InAl5Sb6 in P3m1 by DFT (PBEsol) → lowest optical phonon frequency at Γ (imaginary shown as negative) 26.16 cm-1
rock-salt SnSe in Fm-3m, -1.5% uniaxial strain along [001] by DFT-LDA → lowest optical phonon frequency at Γ (imaginary shown as negative) 55.54 cm-1
Nb3Al3C5 in P63/mmc by SevenNet-0 (machine-learned potential) → lowest optical phonon frequency at Γ (imaginary shown as negative) 41.11 cm-1
trigonal CdZnTe2 in P3m1, No. 156 by r2SCAN meta-GGA → lowest optical phonon frequency at Γ (imaginary shown as negative) 34.40 cm-1
InSe, nanosheet, isotropic in-plane strain of +0.5% by AM05 → lowest optical phonon frequency at Γ (imaginary shown as negative) 35.84 cm-1
trigonal K2IrF6 in P-3m1, No. 164 by DFT (PBEsol) → lowest optical phonon frequency at Γ (imaginary shown as negative) 38.43 cm-1
MnP-type IrSi in Pnma, No. 62 by DFT (PBE) → lowest optical phonon frequency at Γ (imaginary shown as negative) 81.51 cm-1
3R-MoS2 in R3m, at 2 GPa by PBE+D3(BJ) → lowest optical phonon frequency at Γ (imaginary shown as negative) 291.3 cm-1